thallium mercury indium chloride TlHgInCl6 (P312) by r2SCAN meta-GGA (remark: without LO-TO splitting) -> highest optical phonon frequency at Γ 265 1/cm
intermetallic CaAl2Cu4 (I4/mmm) by DFT (PBEsol) (remark: without LO-TO splitting) -> highest optical phonon frequency at Γ 455 1/cm